Task: estimate the hybrid DFT (HSE06) result for Sc2Mn2RuSn [C2/m].
Answer: cell volume per atom 18 Å³ per atom

Q: What does DFT (PBEsol) give for InCu3O2 [R-3m, no. 166] (P = 15 GPa)?
A: The cell volume per atom is 13 Å³ per atom.

Task: estimate the DFT (PBEsol) result for Au2ScF5 [Immm, no. 71] (P = 6 GPa).
Answer: cell volume per atom 13 Å³ per atom

Q: What does DFT (PBEsol) give for ordered Sn0.25Ge0.75O2 [R-3, no. 148]?
A: The cell volume per atom is 9 Å³ per atom.